First-principles data

A (110) slab of zinc-blende GaSb (F4̄3m, No. 216) was studied in DFT (r2SCAN) (remark: on (110), C next to Ga, O to Ga and Sb, at a higher saddle than the lowest, with the bond at 1.73 Å), where its transition-state energy E_TS for dissociative adsorption of CO₂ (r²SCAN) equals 1.75 eV.